First-principles data

Q: What does SevenNet-0 (machine-learned potential) give for a neutral hafnium vacancy in FeB-type hafnium monosilicide (32-atom supercell, Si-rich conditions)?
A: The E_form is 1.5 eV.

Task: estimate the GGA-PBEsol result for a neutral phosphorus antisite on the arsenic site (site 4 of 4) in ordered GaP0.2As0.8 (space group Cm) (pure-element reservoirs, 30-atom supercell).
Answer: E_form -0.2 eV

Task: estimate the r2SCAN+D4 result for a neutral bismuth antisite on the selenium site (next to 3 Bi and 3 Sb) in BiSb3Se3Te3 (space group Cm) (pure-element reservoirs, 30-atom supercell) (remark: doubtful: it includes the strain energy of another functional's geometry).
Answer: E_form 1.9 eV

Task: estimate the r²SCAN result for a neutral Ge-on-Si antisite (next to 4 C) in Ge2SiC (space group P3m1) (32-atom cell, from the pure elements).
Answer: E_form 0.5 eV

Task: estimate the GGA-PBE result for a neutral copper vacancy in Al7Cu (space group R-3m) (32-atom supercell, Al-rich conditions).
Answer: E_form 0.5 eV

Task: estimate the MACE-MPA-0 (machine-learned potential) result for a neutral scandium self-interstitial in Al2ScN3 (space group P6_3mc) (pure-element reservoirs, 48-atom supercell).
Answer: E_form 3.7 eV

Q: What does r²SCAN give for a neutral germanium vacancy (site 4 of 9) in ordered Ge0.75Si0.25 (space group P3m1) (36-atom supercell, Ge-rich conditions) (remark: doubtful: it includes the strain energy of another functional's geometry)?
A: The E_form is 3.1 eV.

Q: What does GGA-PBEsol give for a neutral silver antisite on the indium site in CuAu-ordered silver indium diselenide (pure-element reservoirs, 32-atom supercell)?
A: The E_form is 1.7 eV.

Q: What does WC give for a neutral Si vacancy in HfPtSi (space group F-43m) (24-atom cell, from the pure elements) (remark: doubtful: it includes the strain energy of another functional's geometry)?
A: The E_form is 4.0 eV.

Q: What does DFT-LDA give for a neutral Ge vacancy (site 1 of 4) in Sn3Si4Ge7 (space group I-4m2) (28-atom cell, from the pure elements) (remark: doubtful: it includes the strain energy of another functional's geometry)?
A: The E_form is 3.3 eV.

Task: estimate the GGA-PBE result for the neutral hydrogen interstitial in bcc vanadium (pure-element reservoirs, 32-atom supercell).
Answer: E_form -0.4 eV

Task: estimate the GGA-PBE result for a neutral germanium vacancy (site 1 of 2) in SnGe2SiO8 (space group Cmm2) (pure-element reservoirs, 24-atom supercell).
Answer: E_form 9.9 eV

Q: What does PBE+D3(BJ) give for the neutral copper interstitial in Mo2W2S3Se5 (space group Pm) (pure-element reservoirs, 24-atom supercell)?
A: The E_form is 1.6 eV.

Task: estimate the WC result for a neutral tellurium vacancy (site 4 of 5) in Zn3Hg3SeTe5 (space group P3m1) (pure-element reservoirs, 36-atom supercell) (remark: doubtful: it includes the strain energy of another functional's geometry).
Answer: E_form 1.8 eV

Task: estimate the AM05 result for a neutral Li interstitial in CuAlTi2O6 (space group R3) (40-atom cell, from the pure elements) (remark: doubtful: it includes the strain energy of another functional's geometry).
Answer: E_form 0.2 eV

Q: What does PET-OMAD-S (machine-learned potential) give for a neutral lead self-interstitial in PbGeSi14 (space group P-42m) (pure-element reservoirs, 32-atom supercell)?
A: The E_form is 3.7 eV.

Q: What does PET-OMat-S (machine-learned potential) give for a neutral aluminum vacancy (site 1 of 3) in Al5GaN6 (space group R3) (pure-element reservoirs, 48-atom supercell)?
A: The E_form is 9.4 eV.

Task: estimate the r2SCAN+rVV10 result for the neutral hydrogen interstitial in GeSb2Se2Te2 (space group R3m) (pure-element reservoirs, 28-atom supercell).
Answer: E_form 0.7 eV

Task: estimate the r²SCAN result for a neutral C-on-Al antisite in Ti3AlC (space group Pm-3m) (35-atom cell, from the pure elements) (remark: doubtful: it includes the strain energy of another functional's geometry).
Answer: E_form 2.7 eV

Q: What does TPSS give for a neutral O interstitial in Pt2Al3 (space group P-3m1) (30-atom cell, Pt-rich) (remark: doubtful: it includes the strain energy of another functional's geometry)?
A: The E_form is -1.2 eV.

Q: What does SCAN give for a neutral gallium self-interstitial in ordered Ga0.5Al0.5P (space group R3m) (pure-element reservoirs, 28-atom supercell) (remark: doubtful: it includes the strain energy of another functional's geometry)?
A: The E_form is 3.9 eV.

Q: What does MACE-MPA-0 (machine-learned potential) give for a neutral phosphorus antisite on the selenium site (4-fold site) in NaPSe2 (space group C2/m) (pure-element reservoirs, 32-atom supercell)?
A: The E_form is 0.7 eV.

Task: estimate the DFT-LDA result for a neutral sulfur vacancy (site 3 of 8) in MoW2NbS8 (space group P3m1) (pure-element reservoirs, 36-atom supercell) (remark: doubtful: it includes the strain energy of another functional's geometry).
Answer: E_form 3.1 eV

Q: What does r²SCAN give for a neutral N vacancy (next to 2 Al and 4 Sc) in Sc4AlN5 (space group C2/m) (30-atom cell, from the pure elements)?
A: The E_form is 3.8 eV.